Computed values

tetragonal NaAg₄Zn₇In₄Te₁₆ (I4̄) / HSEsol / calculated bandgap energy: 0.00 eV
tetragonal ordered Mg₀.₅Hg₀.₂₅Zn₀.₂₅S (I4̄2m) / the study of doping limits (r²SCAN, against HSE06's band edges) / n-type Fermi-level pinning position below the conduction band edge: 0.07 eV / EF − EV at the p-type doping limit: 0.39 eV
hexagonal Ca₃SbBO₃ (112̄4) (P6₃/mmc) / r²SCAN / surface energy per unit area: 0.94 J/m²
triclinic Bi₈CuSi₇O₂₈ (P1) / r²SCANh (remark: the magnetic order is undecided) / largest local moment: 0.99 Bohr magnetons / magnetisation μ0M: 0.06 T
cadmium thiogallate (CdGa₂S₄) / the study of doping limits (r²SCAN, against HSE06's band edges) / n-type Fermi-level pinning position below the conduction band edge: 0.25 eV / EF − EV at the p-type doping limit: 1.03 eV / larger of the n-type and p-type doping limits: 1.03 eV
hexagonal lithium barium antimonide (LiBaSb) (P6₃/mmc) / r²SCAN+rVV10 / rigidity modulus: 26 GPa / elastic modulus (E): 62 GPa
Zn7P10 (Fdd2) / HSE / calculated bandgap energy: 2.12 eV
triclinic Zn₁₂HfGe₅O₂₄ (213̄) (P1) / r²SCAN (remark: may be polar) / surface energy per unit area: 1.13 J/m²
C15 LaNi2 (Fd-3m) / RPBE (remark: +3.50 eV on another face) / difference in energy of adsorption (C minus O) at the GGA-RPBE level: 3.212 eV
orthorhombic Cr-Ni compound CrNi₅ (Cmmm) / r²SCAN+rVV10 / D_calc: 8.92 g/cc / E_compound − E_competing phases: 28 meV atom⁻¹ / cohesion energy: 4.69 eV atom⁻¹ / DOS(EF): 0.96 per eV per atom
Tl2(SeO3)3 (P21/c) / r²SCAN / B0: 17 GPa
Pt8Te (I4/mmm), (112) surface / r²SCAN / E_ads(H) from r2SCAN: -0.57 eV / energy of adsorption of OOH (r²SCAN meta-GGA): 3.676 eV / r2SCAN adsorption energy of H relative to that of OOH: -4.25 eV
Rb2GeTeO6 (R3) / r²SCAN / B0: 69 GPa
orthorhombic cadmium beryllium sulfide (CdBeS₂) (Pna2₁), neutral vacant Cd site, Cd-rich / r²SCAN / formation enthalpy: 4.19 eV
SrBi2O6 (P42/mnm), no spin / r²SCAN / formation enthalpy: -1.37 eV atom⁻¹
orthorhombic In-Pb compound In₅Pb (Cmmm) / r²SCAN / net spin moment: 0.00 μB per atom